1. a-Si3N4 with an areal density of 4.3 per nm² for NH2 and 4.3 per nm² for NH, B2H6 adsorbed, in-plane cell area 1.16 nm², pressure of the gas 10 Pa: transition-state theory on optB88-vdW//r2SCAN+rVV10 (remark: not checked against measurements; one patch of a glass that a learned potential made; the slab has a lower form) log10(equilibrium coverage) of the molecularly adsorbed species at 250 °C, as a fraction of sites and with reactions neglected -6.5
2. bare Ru(0001), bis(cyclopentadienyl)ruthenium adsorbed on a full inhibitor layer of aniline (bound by aniline → C6H6N* + ½ H2; 1.9 per nm²), less one molecule per cell,, 1.57 nm² cell, gas at 10 Pa: transition-state theory on optB88-vdW//r2SCAN+rVV10 (remark: not checked against measurements; with estimated vibrations) log10(equilibrium coverage) of the molecularly adsorbed species at 250 °C, as a fraction of sites and with reactions neglected 0.0
3. methylated amorphous SiO2 (a model of SiOCH), with 2.8 Si-CH3 and 1.4 OH per nm², bis(ethylcyclopentadienyl)ruthenium adsorbed on a full inhibitor layer of butanoic acid (bound by nPrCOOH + OH* → C4H7O2* + H2O; 0.7 per nm²), 1.45 nm² cell, gas at 10 Pa: transition-state theory on rev-vdW-DF2//r2SCAN+rVV10 (remark: not checked against measurements; one patch of a glass that a learned potential made; the slab may have a lower form; with estimated vibrations) log10(equilibrium coverage) of the molecularly adsorbed species at 250 °C, as a fraction of sites and with reactions neglected -9.3
4. bare tungsten(110), WCl5 adsorbed on a full inhibitor layer of aniline (bound by aniline → C6H6N* + ½ H2; 2.0 per nm²), in-plane cell area 1.48 nm², pressure of the gas 10 Pa: transition-state theory on optB88-vdW//r2SCAN+rVV10 (remark: not checked against measurements; the inhibitors move aside, over an unknown barrier; with estimated vibrations) log10(equilibrium coverage) of the molecularly adsorbed species at 400 °C, as a fraction of sites and with reactions neglected 0.0